DFT results

the reaction MoOCl3* → MoOCl2* + Cl* on Mo(321); r²SCAN+rVV10//rev-vdW-DF2 (remark: the same calculation in rev-vdW-DF2 missed its lab check; it probably has a faster way to split; no saddle, as the path falls straight to the products); energy of the proposed path's top above the adsorbed reactant 0.00 eV; energy of the proposed path's top relative to the gas-phase reactant -6.96 eV